1. gaseous RuFCl2, name: dichlorofluororuthenium: ωB97M-V//ωB97X-D3(BJ) Ru 4d AO contribution to the excess-electron MO (optimized anion) 82 %, Ru 5s AO contribution to the excess-electron MO (optimized anion) 12 %, Cl 3p AO contribution to the excess-electron MO (optimized anion) 4 %, rms radius of the added electron's orbital at the anion equilibrium geometry 1.2 Å